First-principles data

amorphous HfO2 (6.7 OH per nm²) after substitution of Cl for OH at 5.0 per nm², recoil ejection of HfCl from the surface, kick along the outward surface normal applied to HfCl as a unit, 3 Hf-O and 2 Hf-Cl surface bonds, Hf 2.36 Å beneath the topmost atom, 1.19 nm² supercell, T = 0 K
functional: r²SCAN
remark: a learned potential made the glass
mean length of its Hf-O bonds to the surface before the kick: 2.01 Å
mean length of its Hf-Cl bonds to the surface before the kick: 2.75 Å
length of the group's internal Hf-Cl bond before the kick: 2.37 Å
total Bader charge of the group before recoil: 1.88 e
Bader partial charge on the recoil hafnium atom before it is kicked: 2.53 e
mean Bader charge on the bonded Cl neighbors before the kick: -0.67 e